MACE-MPA-0 (machine-learned potential) predicts that EuCo4Sb3 (P4/mmm) has a c44 of 37.64 GPa, a Poisson's ratio from the Hill-averaged bulk and shear moduli of 0.338, a longitudinal wave velocity of the polycrystalline aggregate of 3.662 km s⁻¹, a speed of sound (shear waves, polycrystal) of 1.811 km s⁻¹ and a Debye temperature (elastic) of 227.1 K. DFT-r2SCAN predicts that AlCu3Te4 (I-42m) has a calculated band gap of 0.0 eV. DFT-HSE06 predicts that CoNb (Pm-3m) (same cell size and shape as CoV) has a net spin moment of 0.9 Bohr magnetons per atom. PET-OMat-S (machine-learned potential) gives NbRuTa2Zr2 (C2/m) a frequency of the lowest Γ-point optical mode (negative values denote imaginary frequencies) of 92.05 cm-1.